| Formula | Symmetry | System | Functional | Remark | Energy relative to the ordered P-43m structure [meV/atom] |
|---|---|---|---|---|---|
| Zn3HgTe4 (zinc mercury telluride) | Amm2, #38 | Imm2 order | PBE+D4 | doubtful: it includes the strain energy of another functional's geometry | 4.570 |
| ZnCd3S4 | Amm2 | Imm2 order | PBEsol | doubtful: it includes the strain energy of another functional's geometry | 10.12 |
| Al3InP4 | Amm2 | Ima2 order | MACE-MPA-0 (machine-learned potential) | - | 10.83 |
| Al3InN4 (aluminum indium nitride) | Amm2, #38 | Ima2 order | SCAN | doubtful: it includes the strain energy of another functional's geometry | 24.20 |